DD-PBE0 gives an O vacancy in amorphous InGaZnO4 of low density (4.75 g/cm³) (168-atom sample no. 7, Fermi level at the conduction band minimum, against ½O2) (remark: a learned potential made the glass; not checked against measurements) a combined formation (lowest) and long-range migration energy, E_f + Eb, in the +2 charge state of 5.71 eV.